Calculated properties

formula, symmetry, case, theory, remark, result
alpha-Ga2O3, R-3c, "Si on Ga's site, charge +1, no free-carrier scattering, averaged over directions", r²SCAN + T-matrix and Boltzmann transport, this method missed its lab check on dopants that give free carriers; the defect's scattering is probably a little low, "κL at room temperature with 1 × 10¹⁷ defects/cm³ 16.3 W/m·K; 300 K lattice thermal conductivity at a defect density of 1E18 cm-3 16.3 W/m·K; phononic thermal conductivity at room temperature with 1 × 10¹⁹ defects per cubic centimetre 16.2 W/m·K; lattice thermal conductivity (LTC) with 1 × 10^20 defects/cm^3 at room temperature 15.4 W/m·K; kL (300 K, defect conc. 1e21 cm⁻³) 11.4 W/m·K"
4H-SiC, #186, "point defect Pt_Si, 4H phase, 1×10²⁰ cm⁻³ defects on Si h sites, charge state +2, without free-carrier scattering", PBEsol (partly with r²SCAN force constants) + T-matrix and Boltzmann transport, "the same calculation in r2SCAN missed its lab check on dopants that give free carriers; the defect's scattering is probably a little low; from a small supercell, whose images affect the defect strongly", phonon thermal conductivity normal to the c-axis at room temperature 133 W/m·K; c-axis lattice thermal conductivity κL at room temperature 118 W/m·K
ZnInGaO4, R3m, "Si on Ga's site, ordered model, charge +1, no free-carrier scattering, 1e20 defects/cm³, averaged over directions", HSE06 (partly with r²SCAN force constants) + T-matrix and Boltzmann transport, "the same calculation in r2SCAN missed its lab check on dopants that give free carriers; the defect's scattering is probably a little low; the real, disordered material conducts heat much less well", lattice thermal conductivity κL at room temperature for a boundary mean free path of 20 nm 5.52 W/m·K; lattice thermal conductivity κL at room temperature for a boundary mean free path of 100 nm 9.99 W/m·K; lattice thermal conductivity κL at room temperature for a boundary mean free path of 1000 nm 17.1 W/m·K
cubic BAs, F-43m, "Mo on B's site, charge +1, 2 unpaired electrons, no free-carrier scattering, 1e20 defects/cm³", PBEsol (partly with r²SCAN force constants) + T-matrix and Boltzmann transport, "the same calculation in r2SCAN missed its lab check on dopants that give free carriers; leaves out scattering by the defect's spin or reorientation; from a small supercell, whose images affect the defect strongly", lattice thermal conductivity κL at room temperature for a boundary mean free path of 20 nm 16.7 W/m·K; lattice thermal conductivity κL at room temperature for a boundary mean free path of 100 nm 39.2 W/m·K; lattice thermal conductivity κL at room temperature for a boundary mean free path of 1000 nm 65.5 W/m·K
baddeleyite-type HfO₂, -, "point defect H_O, 3-fold O site, q = +1, 1e20 cm⁻³ defects, no phonon-carrier scattering, a < b < c setting", HSE06 (partly with r²SCAN force constants) + T-matrix and Boltzmann transport, the same calculation in r2SCAN missed its lab check on dopants that give free carriers; the defect's scattering is probably a little low; the host's anharmonic force constants fit less well than usual, lattice thermal conductivity along the a axis at room temperature 12.4 W/m·K; κL along b at room temperature 13.1 W/m·K; lattice contribution to the thermal conductivity normal to both the a and b axes at room temperature 10.6 W/m·K
wurtzite GaN, P63mc, "Ca on Ga's site, charge -1, no free-carrier scattering, 1e20 defects/cm³", HSE06 (partly with r²SCAN force constants) + T-matrix and Boltzmann transport, the same calculation in r2SCAN missed its lab check on dopants that give free carriers; the defect's scattering is probably a little low, phonon thermal conductivity normal to the c-axis at room temperature 140 W/m·K; c-axis lattice thermal conductivity κL at room temperature 129 W/m·K
alpha-Al2O3, R-3c, "Ir on Al's site, neutral, averaged over directions", HSE06 (partly with r²SCAN force constants) + T-matrix and Boltzmann transport, the same calculation in r2SCAN missed its lab check, "κL at room temperature with 1 × 10¹⁷ defects/cm³ 37.3 W/m·K; 300 K lattice thermal conductivity at a defect density of 1E18 cm-3 37.0 W/m·K; phononic thermal conductivity at room temperature with 1 × 10¹⁹ defects per cubic centimetre 34.6 W/m·K; lattice thermal conductivity (LTC) with 1 × 10^20 defects/cm^3 at room temperature 24.7 W/m·K; kL (300 K, defect conc. 1e21 cm⁻³) 10.7 W/m·K"
β-Si₃N₄, -, "point defect C_N, N site at Wyckoff 2c (C3 axis), q = 0, 1 unpaired e⁻, 1×10²⁰ defects/cm³, orientational average", r²SCAN + T-matrix and Boltzmann transport, this method missed its lab check; leaves out scattering by the defect's spin or reorientation; this method makes the pure crystal's conductivity far too high, κ_lat at room temperature with the defects modeled as pure mass disorder 203 W/m·K; lattice thermal conductivity at room temperature with defect scattering from force-constant changes only 177 W/m·K
cassiterite (SnO₂), -, "point defect Na_Sn, charge state -3, free-carrier scattering neglected, directionally averaged", PBEsol (partly with r²SCAN force constants) + T-matrix and Boltzmann transport, the same calculation in r2SCAN missed its lab check on dopants that give free carriers; the defect's scattering is probably a little low; the change in the bonds probably reaches beyond the atoms calculated, "κL at room temperature with 1 × 10¹⁷ defects/cm³ 38.3 W/m·K; 300 K lattice thermal conductivity at a defect density of 1E18 cm-3 38.2 W/m·K; phononic thermal conductivity at room temperature with 1 × 10¹⁹ defects per cubic centimetre 36.4 W/m·K; lattice thermal conductivity (LTC) with 1 × 10^20 defects/cm^3 at room temperature 26.9 W/m·K; kL (300 K, defect conc. 1e21 cm⁻³) 12.3 W/m·K"
C, #227, "point defect Bᵢ, charge state q = 0, spin S = 1/2, defect density 1×10²⁰ cm⁻³", HSE06 (partly with r²SCAN force constants) + T-matrix and Boltzmann transport, "the same calculation in r2SCAN missed its lab check; leaves out scattering by the defect's spin or reorientation; from a small supercell, whose images affect the defect strongly", lattice thermal conductivity at room temperature with defect scattering from force-constant changes only (defect mass neglected) 715 W/m·K
MgO, #225, "point defect Ga_Mg, charge state +1, free-carrier scattering neglected, defect concentration 1 × 10²⁰ cm⁻³", HSE06 (partly with r²SCAN force constants) + T-matrix and Boltzmann transport, the same calculation in r2SCAN missed its lab check on dopants that give free carriers; the defect's scattering is probably a little low, lattice thermal conductivity κL at room temperature for a boundary mean free path of 20 nm 17.6 W/m·K; lattice thermal conductivity κL at room temperature for a boundary mean free path of 100 nm 27.4 W/m·K; lattice thermal conductivity κL at room temperature for a boundary mean free path of 1000 nm 36.5 W/m·K
diamond cubic Si, Fd-3m, "Zr on Si's site, neutral, Zr relaxed off the site", r²SCAN + T-matrix and Boltzmann transport, "this method missed its lab check; rough, as it's largely extrapolated to long waves", "kL (300 K, defect conc. 1e21 cm⁻³) 21.6 W/m·K"